DFT results

Q: What does harmonic transition-state theory on r2SCAN+rVV10//rev-vdW-DF2 give for the reaction Me-amd* → CH3CNCH3* + CH3N* on Al-terminated NiAl(100) (Me-amd: N,N'-dimethylacetamidinate) (remark: the same calculation in rev-vdW-DF2 missed its lab check on barriers)?
A: The log10 k<sub>fwd</sub> (s⁻¹) at 200 °C is 11.2, the log10 k<sub>fwd</sub> (s⁻¹) at 300 °C is 11.6, the log10 k<sub>fwd</sub> (s⁻¹) at 400 °C is 11.9 and the log10 of the backward rate constant in site⁻¹ s⁻¹ at 300 °C and unit coverages is 8.7.

Task: estimate the HSE06 result for the H interstitial near the SiO<sub>2</sub>/4H-SiC(11-20) interface (d = 4.3 Å from interface 1 into a-SiO<sub>2</sub>, bonding: 1 O (q = +1), 1 Si (q = -1)) (remark: one site in one model; its rebonding leaves an atom further out short of a bond; the H stays a proton, with its electrons on the stack's own atoms; this method missed its lab check).
Answer: 29Si isotropic hyperfine interaction at the main spin-bearing atom, charge state 0 -891.6 MHz